DFT results

## HfPtPd<sub>2</sub> [#63], neutral v<sub>Hf</sub>, 32-atom simulation cell
DFT (PBEsol) results
remark: doubtful: the average over energy may be far from the value at the Fermi level itself, and can even change the other way
electronic density of states near the Fermi level (within about 0.4 eV): 0.523 states/eV per atom

## NiCu11Sn4 [Pmm2], neutral Sn-on-Cu antisite (site 1 of 6), 32-atom cell
AM05 results
electronic density of states near the Fermi level (within about 0.4 eV): 0.282 states/eV per atom